the loss of one H atom from adsorbed CH3CH2CH2 to the Al/Ir-terminated IrAl(110) surface, leaving CH3CHCH2* and H* was studied in harmonic transition-state theory on RPBE//rev-vdW-DF2, where its log10 of the forward rate constant in s⁻¹ (200 °C) equals 7.0, its log10 of the forward rate constant in s⁻¹ (300 °C) equals 8.0, its log10 of the forward rate constant in s⁻¹ (400 °C) equals 8.8 and its log10 of the backward rate constant in s⁻¹ (300 °C, per site at unit coverages) equals 2.7.
a free-standing (-111) film of 6 cation layers cut from monoclinic (P21/c) HfO2 (bare, doped with 1 Ta for Hf and 1 N for O per 44 Å² cell, dopants in the outermost cation layer) was studied in r2SCAN+rVV10 (remark: not checked against measurements), where its mean effective coordination number of Ta equals 5.6, its mean bond length of Ta equals 2.014 Å, its mean Bader charge of Ta equals 2.80 e, its mean number of cations bound to N equals 4, its mean bond length of N equals 2.130 Å and its mean Bader charge of N equals -1.59 e.
Within B2GP-PLYP-D3(BJ)//ωB97X-D3(BJ), the gas-phase dissociative ionization e⁻ + ZnMe(OAc) → ZnMe + OAc⁺ (rearranged) + 2 e⁻ (remark: not checked against measurements) is found to have a thermochemical threshold energy at 0 K of 12.13 eV.
Within ωB97M-V with measured sublimation enthalpies and rev-vdW-DF2's formation energy of the solid, the reaction RuCl2(CO)3(g) + 3 [Al(CH3)2Cl]2(g) → RuAl2(s) + 4 Al(CH3)Cl2(g) + 3 CO(g) + 8 CH3(g) (remark: this method missed its lab check) is found to have a reaction enthalpy at 298 K of 14.99 eV.
Within HSE06 at r2SCAN's lattice, the complex formed by H at an interstitial site and a C-for-O substitution in monoclinic gallium(III) oxide (C1-symmetric defect at the 3-fold O site, q = +1) is found to have a bond length H-O (at the defect, 80-site cell, one k-point) of 1.034 Å, a distance H···O (to the nearest acceptor that the defect's H faces, 80-site cell, one k-point) of 1.448 Å and a bond length C-O (at the defect, 80-site cell, one k-point) of 1.571 Å.
Ba2BiSb2 (Immm) (r2SCAN structure, axes a < b < c) was studied in HSE (remark: without dispersion, so weakly bound layers or chains may lie too far apart), where its ballistic conductance per area (across the (001) plane) equals 0.0510 ×10¹⁵ S/m², its ballistic conductance per area (across the (100) plane) equals 0.211 ×10¹⁵ S/m², its ballistic conductance per area (across the (010) plane) equals 0.433 ×10¹⁵ S/m², its ballistic conductance per area (across the (110) plane) equals 0.307 ×10¹⁵ S/m², its ballistic conductance per area (across the (101) plane) equals 0.193 ×10¹⁵ S/m² and its ballistic conductance per area (across the (011) plane) equals 0.346 ×10¹⁵ S/m².
An In atom (bonded to 5 O; to 6 O without the defect; 2.58 Å from the defect) at an O vacancy holding two H (charge +2; as one H on metal and a hydroxyl; the missing O was bonded to 4 In; nearest metals In at 2.1 Å, In at 2.5 Å, In at 2.8 Å, In at 2.9 Å and In at 3.5 Å) in In2O3 in the amorphous state was studied in r²SCAN (remark: such values missed their lab check, which had only other elements; a learned potential made the glass), where its quadrupole coupling C_Q of ¹¹⁵In equals 117 MHz and its field-gradient asymmetry η equals 0.85.
Within ωB97M-V//ωB97X-D3(BJ), the gas-phase reaction e + SnH2(C2H4) → SnH(C2H4) + H⁺ + 2e (remark: not checked against measurements) is found to have a thermochemical threshold energy at 0 K of 16.06 eV.